monoclinic PtInF6 (space group C2/m, monoclinic), tin at the indium position, 1 in 4; vdW-DF (remark: doubtful: it includes the strain energy of another functional's geometry); energy of substitution: 0.2 eV
hexagonal Nb2V3Al (space group P63/mmc, hexagonal), titanium at the niobium position, 1 in 12; PBEsol; energy of substitution: 0.2 eV
monoclinic Sn4PtS10 (space group C2/m, monoclinic); rev-vdW-DF2; electron effective mass m*: 0.51 m0
full-Heusler HfNi2Sn (space group Fm-3m); SevenNet-0 (machine-learned potential); E_form: -0.5 eV/atom